Computed values

monoclinic CaGe2Zn2 (space group C2/m), on the lattice of SrZn2Ge2
functional: rVV10
density of states within about 0.2 eV of the Fermi energy: 0.169 states/eV per atom

rhombohedral CuMg2Sr (space group R3m), on the lattice of SrMg2Pt
functional: v2-sregTM
density of states within about 0.2 eV of the Fermi energy: 0.665 states/eV per atom
avg. Fermi velocity vF: 5.519 10⁵ m/s

tetragonal Ag2CdTe4V (space group I-42m)
functional: revTPSS
density of states within about 0.2 eV of the Fermi energy: 0.425 states/eV per atom
spin polarization P close to the Fermi level: 87.28 %
maximum site-projected spin moment: 1.373 Bohr magnetons

cubic niobium monosulfide (space group Pm-3m)
functional: r2SCAN+rVV10
density of states within about 0.2 eV of the Fermi energy: 0.531 states/eV per atom